{"formula": "NiPtAl2", "sg": "#123", "xc": "DFT-r2SCAN", "density of states within about 0.2 eV of the Fermi level [states/eV per atom]": 0.405, "mean Fermi velocity [10⁵ m/s]": 6.748}
{"formula": "Al4AsS3", "sg": "#139", "xc": "DFT-r2SCAN", "density [g/cm³]": 3.345, "mean distance to the nearest neighbour [Å]": 2.584, "lattice constant a [Å]": 5.177, "lattice constant c [Å]": 10.34, "mean distance from Al to its 6 nearest neighbours [Å]": 2.587}
{"formula": "Zr3PtAl3Ge2", "sg": "P-62m", "xc": "DFT-r2SCAN", "resistivity from phonons at 300 K (in the basal plane) [μΩ cm]": 135.9, "resistivity from phonons at 300 K (along c) [μΩ cm]": 303.6, "electron-phonon coupling constant λ": 1.220, "electrons' mean free path at 300 K [nm]": 1.821}
{"formula": "TiW2", "sg": "#164", "xc": "EAM (force field)", "volume [Å³/atom]": 16.6}
{"formula": "ScSnTe3", "sg": "P-31m", "xc": "r2SCAN+D3(BJ)", "formation energy [eV/atom]": -0.77}
{"formula": "MgCd3Zn2O6", "sg": "#156", "xc": "DFT-PBEsol", "shear modulus (Hill average) [GPa]": 23.85, "Young's modulus (Hill average) [GPa]": 66.87, "elastic constant C11 [GPa]": 142.4, "elastic constant C12 [GPa]": 90.32, "elastic constant C13 [GPa]": 96.86, "elastic constant C33 [GPa]": 183.2}
{"formula": "Sc3As2S", "sg": "#71", "case": "-3% biaxial strain in the (100) plane, other dimensions held", "xc": "MS0", "computed band gap [eV]": 0.00}
{"formula": "SrMgNI", "sg": "#187", "xc": "DFT-PBEsol", "volume [Å³/atom]": 21.4}